r2SCAN+rVV10 gives tetragonal P42/nmc HfO₂ with Ba substituting 6.25% of the cation sites and charge-compensating vacancies on 3.12% of the O sites (in-plane cell vectors of the polar phase's (001) plane scaled by -2% biaxial strain, own orientation of lowest energy, one special quasi-random Hf₃₀Ba₂O₆₂ cell) (remark: the tetragonal cell is distorted, and is tetragonal only on average) a mean Born effective charge of Ba of 2.85 e, a mean Born effective charge of Hf of 5.19 e and a mean Born effective charge of O of -2.60 e.
r2SCAN+rVV10 gives polar orthorhombic (Pca21) Hf0.5Zr0.5O2 with Ba on 3.12% of the cation sites and W on 3.12% of the cation sites (stress-free, one quasi-random Hf15Zr15BaWO64 cell) a mean Born effective charge of Ba of 2.93 e, a mean Born effective charge of Hf of 5.28 e, a mean Born effective charge of Zr of 5.34 e, a mean Born effective charge of W of 6.67 e and a mean Born effective charge of O of -2.64 e.